First-principles data

1. Cs3RbO2 (space group P-3m1): r²SCAN+rVV10 density 4.50 g/cm³, energy above competing phases 21 meV/atom, cohesive energy 2.63 eV/atom
2. MnScAlO4 (space group R3m): r²SCAN+U density 4.06 g/cm³, energy above competing phases 45 meV/atom
3. KPt2Te3 (space group R-3m): r²SCAN density 7.39 g/cm³, energy above competing phases -41 meV/atom
4. FeNi2Al3 (space group P-3m1): r²SCAN density 5.95 g/cm³, energy above competing phases 33 meV/atom, cohesive energy 4.64 eV/atom, states at Fermi level 0.39 per eV per atom